Computed values

1. gas-phase dissociation SiMe2(SMe) → SiMe(SMe) + CH3: r2SCAN-D4//ωB97X-D3(BJ) (remark: not checked against measurements) BDE at 0 K 2.20 eV
2. gas-phase dissociation HfI(NMe2)3 → HfI(NMe2)2 + NMe2: PBE0-D3(BJ)//ωB97X-D3(BJ) (remark: not checked against measurements) BDE at 0 K 4.13 eV
3. reaction PHCl₂(g) → PCl₂(g) + H(g): B2GP-PLYP-D3(BJ)//ωB97X-D3(BJ) (remark: not checked against measurements) BDE at 0 K 2.95 eV
4. FeBr(CO)₂ + CO dissociation channel of the isolated FeBr(CO)₃ molecule: r2SCAN-D4//ωB97X-D3(BJ) (remark: not checked against measurements; a ground state's spin is unsure) BDE at 0 K 1.33 eV
5. gas-phase dissociation AlCl3(py) → AlCl2(py) + Cl, py: pyridine: r2SCAN-D4//ωB97X-D3(BJ) (remark: not checked against measurements) BDE at 0 K 5.22 eV
6. gas-phase dissociation Nb(NtBu)F → NbF + NtBu: r2SCAN-D4//ωB97X-D3(BJ) (remark: not checked against measurements) BDE at 0 K 5.24 eV
7. reaction SiCl(OSiH₃)(g) → Si(OSiH₃)(g) + Cl(g): CCSD(T)//ωB97X-D3(BJ) (remark: not checked against measurements) BDE at 0 K 4.63 eV
8. gas-phase dissociation MoO2Cl(NEtMe) → MoOCl(NEtMe) + O: B2GP-PLYP-D3(BJ)//ωB97X-D3(BJ) (remark: not checked against measurements; a ground state's spin is unsure) BDE at 0 K 6.87 eV
9. the gas-phase dissociation LiF → Li + F: CCSD(T)//ωB97X-D3(BJ) (remark: not checked against measurements) BDE at 0 K 5.90 eV
10. gas-phase dissociation PdCp(NH2) → PdCp + NH2: ωB97M-V//ωB97X-D3(BJ) (remark: not checked against measurements; a structure keeps a stray imaginary mode) BDE at 0 K 2.07 eV
11. gas-phase dissociation AlH(iPr) → AlH + iPr: PBE0-D3(BJ)//ωB97X-D3(BJ) (remark: not checked against measurements) BDE at 0 K 1.58 eV
12. the gas-phase dissociation RhCp(N2) → RhCp + N2: r2SCAN-D4//ωB97X-D3(BJ) (remark: not checked against measurements; a ground state's spin is unsure) BDE at 0 K 1.21 eV
13. gas-phase dissociation VCl3(NHMe) → VCl2(NHMe) + Cl: PBE0-D3(BJ)//ωB97X-D3(BJ) (remark: not checked against measurements) BDE at 0 K 3.41 eV
14. reaction TaBr₂(g) → TaBr(g) + Br(g): r2SCAN-D4//ωB97X-D3(BJ) (remark: not checked against measurements; includes a large, rough spin-orbit shift; a ground state's spin is unsure) BDE at 0 K 4.82 eV
15. reaction SiF₃I(g) → SiF₃(g) + I(g): B2GP-PLYP-D3(BJ)//ωB97X-D3(BJ) (remark: not checked against measurements) BDE at 0 K 3.34 eV
16. gas-phase dissociation HfEt(NMe2)3 → HfEt(NMe2)2 + NMe2: r2SCAN-D4//ωB97X-D3(BJ) (remark: not checked against measurements) BDE at 0 K 3.95 eV
17. the gas-phase dissociation TiCl3(StBu) → TiCl2(StBu) + Cl: B2GP-PLYP-D3(BJ)//ωB97X-D3(BJ) (remark: not checked against measurements) BDE at 0 K 4.21 eV
18. gas-phase dissociation ZrCl4(NCMe) → ZrCl4 + MeCN, NCMe: acetonitrile: PBE0-D3(BJ)//ωB97X-D3(BJ) (remark: not checked against measurements) BDE at 0 K 0.71 eV
19. gas-phase dissociation Hf(NEt2)4 → Hf(NEt2)3 + NEt2: B2GP-PLYP-D3(BJ)//ωB97X-D3(BJ) (remark: not checked against measurements) BDE at 0 K 4.20 eV
20. reaction IrI₂(g) → IrI(g) + I(g): CCSD(T)//ωB97X-D3(BJ) (remark: not checked against measurements; includes a large, rough spin-orbit shift) BDE at 0 K 2.77 eV
21. gas-phase dissociation BMeF2 → BF2 + CH3: CCSD(T)//ωB97X-D3(BJ) (remark: not checked against measurements) BDE at 0 K 4.66 eV
22. reaction TaF₃(OH)(g) → TaF₂(OH)(g) + F(g): ωB97M-V//ωB97X-D3(BJ) (remark: not checked against measurements) BDE at 0 K 5.66 eV
23. gas-phase dissociation SiCpCl → SiCp + Cl: PBE0-D3(BJ)//ωB97X-D3(BJ) (remark: not checked against measurements) BDE at 0 K 4.46 eV
24. gas-phase dissociation MgCl(OEt) → Mg(OEt) + Cl: CCSD(T)//ωB97X-D3(BJ) (remark: not checked against measurements) BDE at 0 K 4.80 eV